DFT results

SrBiCr₂O₆ [P1, No. 1]; r2SCAN+U; 24 component of the elastic stiffness tensor in Voigt notation 0.1 GPa; 25 component of the elastic stiffness tensor in Voigt notation 16.2 GPa; 26 component of the elastic stiffness tensor in Voigt notation -5.3 GPa; 34 component of the elastic stiffness tensor in Voigt notation -6.4 GPa; 35 component of the elastic stiffness tensor in Voigt notation 10.6 GPa; 36 component of the elastic stiffness tensor in Voigt notation -13.7 GPa
C8H4N8Tl2 [C2/c]; r2SCAN+rVV10; 46 component of the elastic stiffness tensor in Voigt notation -3.1 GPa